HISS + transition-state theory with a kT/h prefactor predicts that Si dangling bond back-bonded to two Si and one O near the SiO₂/Si(001) interface (1.2 Å into the Si from interface 1, total charge 0, reaction: Si• + NH3 → Si-NH2 + H) (remark: one path at one site in one model; the bonds that change differ from those named; the released atom ends up bonded, not free; only one step of a longer route, starting from an intermediate; the products have a lower arrangement; not checked against measurements) has a zero-point-corrected log10 of the reverse reaction rate in s⁻¹ at 125 °C of 7.1 and a zero-point-corrected log10 of the reverse reaction rate in s⁻¹ at 400 °C of 9.7. r2SCAN + transition-state theory with a kT/h prefactor gives near-interface O vacancy in HfO₂/Si(001) (1.1 Å into the amorphous HfO2 from interface 1, the upper (001) face of Si against HfO2, total charge 0, reaction: the O vacancy + H2 → 2 H on its cations) (remark: one path at one site in one model; the bonds that change differ from those named; more than one step, with one saddle converged; not checked against measurements) a zero-point-corrected log10 of the reverse reaction rate in s⁻¹ at 125 °C of 0.6 and a zero-point-corrected log10 of the reverse reaction rate in s⁻¹ at 400 °C of 5.9. LC-ωPBE + transition-state theory with a kT/h prefactor predicts that a near-interfacial Ge DB with three back bonds to Si in a stack of SiO₂ on strain-relaxed (001) Si₀.₇₅Ge₀.₂₅ (0.5 Å into the Si0.75Ge0.25 from interface 2, total charge 0, reaction: Ge• + NH3 → Ge-NH2 + H) (remark: one path at one site in one model; the bonds that change differ from those named; the released atom ends up bonded, not free; an end point may not be fully relaxed; the products have a lower arrangement; not checked against measurements) has a zero-point-corrected log10 of the reverse reaction rate in s⁻¹ at 125 °C of 6.8 and a zero-point-corrected log10 of the reverse reaction rate in s⁻¹ at 400 °C of 9.6. HISS + transition-state theory with a kT/h prefactor gives a dangling bond of O3≡Si• type near the SiO₂/Si₀.₅Ge₀.₅(001) interface (Si₀.₅Ge₀.₅ strained to Si) (3.6 Å into the amorphous SiO2 from interface 2, total charge 0, reaction: Si• + NH3 → Si-NH2 + H) (remark: one path at one site in one model; the bonds that change differ from those named; an end point may not be fully relaxed; more than one step, with one saddle converged; the products have a lower arrangement; not checked against measurements) a zero-point-corrected log10 of the reverse reaction rate in s⁻¹ at 125 °C of 7.9 and a zero-point-corrected log10 of the reverse reaction rate in s⁻¹ at 400 °C of 10.2.